With RPBE at r²SCAN's lattice, we obtain for the H interstitial complexed with a vacant O site in ferroelectric orthorhombic HfO2 (charge state -1, 4-fold coordinated O site, C1 symmetry) an average distance between the defect H atom and 2 neighboring Hf atoms of 1.945 angstrom.